When oxygen-vacancy–fluorine complex near the amorphous SiO2/amorphous InGaZnO4 interface (model no. 2) (depth in a-InGaZnO4 = 3.4 Å, relative to interface 2) is calculated with HISS (remark: one site in one model; shallow levels aren't counted), the stable charge state across the a-InGaZnO4 band gap is 1 e. When V_O defect in the interface region of a-Al2O3 on a-InGaZnO4 (depth in a-Al2O3 = 5.1 Å, relative to interface 1) is calculated with TASK (remark: one site in one model; shallow levels aren't counted; a nearby site is lower; a lower state of another sort isn't counted; a lower structure may be missing), the stable charge state across the a-InGaZnO4 band gap is 2 e.